Calculated properties

At the CHGNet 0.3.0 (machine-learned potential) level, NiCu (C2/m) (under uniaxial strain of +2.4% in the [010] direction) shows an energy relative to the unstrained cell of 2.243 meV/atom and a uniaxial stress, positive in tension of 2.514 GPa.
At the PET-MAD-S 1.6 (machine-learned potential) level, an atomically thin sheet of ZrAsBr (biaxially strained in plane by +4%) shows an energy relative to the unstrained cell of 23.65 meV/atom and a mean in-plane stress, positive in tension of 2.037 N/m.
At the PBE+D3(BJ) level, CuBiBr2I2 (P2/m) shows an electron effective mass of 0.44 m_e.
At the PW91 level, chalcostibite-type CuSbSe₂ shows a calculated smallest direct gap of 0.649 eV.